Simulation summary

rVV10 run on C6H3Cl2NO2 in P21/m, at 4 GPa finished: lowest zone-center optical phonon frequency (negative if imaginary) = 33.21 1/cm
PBEsol run on SrGa2O4 in Pnma finished: directionally averaged hole effective mass (harmonic mean) = 1.200 m_e
MACE-MPA-0 (machine-learned potential) run on In2ZnN in Cmcm, ε_[100] = -1.5%, uniaxial finished: strain energy = 0.595 meV/atom, σ (uniaxial, tension positive) = -0.730 GPa
HSE06 run on CaO6Cl2 in C2/c finished: computed smallest valence-to-conduction band gap at the same k-point = 6.744 eV
r2SCAN+D3(BJ) run on C14H10Ga2Cl4O4 in P-1 finished: crystallographic density D_x = 1.949 g cm⁻³, mean nearest-neighbour distance = 1.306 Å, unit-cell edge length a = 7.629 Å, b-axis length = 8.357 Å, average of the 2 shortest interatomic distances from the Ga site = 1.881 Å
PBEsol run on MgTi2C in R-3m finished: electronic density of states near the Fermi level (within about 0.2 eV) = 0.553 states/eV per atom, mean Fermi velocity ⟨v_F⟩ = 2.558 10⁵ m/s
PBEsol+DMFT run on C12H10CuN12 in P-1 finished: largest local d moment surviving at long times in the paramagnet = 0.714 μB, maximum short-time (τ = 0) d-shell moment = 0.873 μB
r2SCAN run on Hg4Zn3Te7 in R3m, R3m ordering, 29% unlike pairs finished: unit-cell edge length a = 4.505 Å, unit-cell edge length c = 77.62 Å, crystallographic density D_x = 6.909 g cm⁻³, mean nearest-neighbour distance = 2.728 Å